PBE run on SnPdAgAu [P3m1] finished: formation energy per atom = 0.10 eV atom⁻¹
PBE+U run on Ni2Cs2As2O7 [Imm2] finished: formation energy per atom = -1.47 eV atom⁻¹
PBEsol run on FeNi [Pm-3m] finished: formation energy per atom = 0.11 eV atom⁻¹
PBE+D3(BJ) run on HfPtS2Se2 [P2/m] finished: formation energy per atom = -0.89 eV atom⁻¹
SCAN run on CdPbAs2 [Aem2] (remark: doubtful: it includes the strain energy of another functional's geometry) finished: formation energy per atom = 0.00 eV atom⁻¹
PET-OMAD-S (machine-learned potential) run on Hf2SiGe [Pmmm] finished: formation energy per atom = -0.53 eV atom⁻¹
SevenNet-l3i5 (machine-learned potential) run on AlInO3 [C2/m] finished: formation energy per atom = -2.17 eV atom⁻¹
SevenNet-0 (machine-learned potential) run on MoCr2TaN4 [Pmm2] finished: formation energy per atom = -0.51 eV atom⁻¹
PBE+U run on CuV2As2O10 [P21/c] finished: formation energy per atom = -1.87 eV atom⁻¹
r²SCAN run on SnSi2O6 [C2] (remark: doubtful: it includes the strain energy of another functional's geometry) finished: formation energy per atom = -2.53 eV atom⁻¹
PET-OMAD-S (machine-learned potential) run on Pt6SbAs [I4mm] finished: formation energy per atom = -0.11 eV atom⁻¹
PBE run on lithium metagermanate [Cmc2_1] (remark: doubtful: it includes the strain energy of another functional's geometry) finished: formation energy per atom = -1.93 eV atom⁻¹
PBE run on NbAgS3 [R3], ordered R3 structure with 50% unlike-atom pairs (remark: doubtful: it includes the strain energy of another functional's geometry) finished: formation energy per atom = -0.50 eV atom⁻¹
r²SCAN run on Ba2ZrTiO6 [P4/mmm] finished: formation energy per atom = -3.49 eV atom⁻¹
PBEsol run on TiZr3C4 [Pm-3m] finished: formation energy per atom = -0.86 eV atom⁻¹
r²SCAN run on CoIr [R-3m] (remark: not the ground state; doubtful: it includes the strain energy of another functional's geometry) finished: formation energy per atom = 0.03 eV atom⁻¹
PBEsol run on Pt3Pd2RuSi3 [Amm2] finished: formation energy per atom = -0.65 eV atom⁻¹
PBE+D3(BJ) run on MoWS2Se2 [P-6m2] finished: formation energy per atom = -0.80 eV atom⁻¹
PBE run on VTaO5 [Pm] finished: formation energy per atom = -2.42 eV atom⁻¹
TPSS run on VSe2 [P-3m1] (remark: doubtful: it includes the strain energy of another functional's geometry) finished: formation energy per atom = -0.70 eV atom⁻¹
PBEsol+D3(BJ) run on tetragonal SrSnO3 [I4/mcm] finished: formation energy per atom = -2.49 eV atom⁻¹
PBEsol run on GaAlNAs [Cm], Cm order with 58% unlike pairs finished: formation energy per atom = -0.50 eV atom⁻¹
revPBE run on Zr3GeO8 [P-43m] (remark: doubtful: it includes the strain energy of another functional's geometry) finished: formation energy per atom = -2.80 eV atom⁻¹
PBE run on Co3Ho2Si10 [P4/mbm] finished: formation energy per atom = -0.30 eV atom⁻¹